First-principles data

crystal & system & functional & remark & net growth per cycle (GPC) of Ir at 200 °C [atoms/nm²] \\
\hline
thermal ALD of Ir on Ir(111) from Ir(acac)3, then chd & doses: 10 Pa for 2 s then 100 Pa for 10 s, with 5 s purges, acac: acetylacetonate, chd: 1,3-cyclohexadiene & a mean-field microkinetic model on rev-vdW-DF2 (worse than guessing on published processes) & this model missed its lab check; the model has no sink for the precursor's carbon, so any that stays limits growth; no growth of Ir; that may be false, as this functional puts deposition too far uphill & 0.00 \\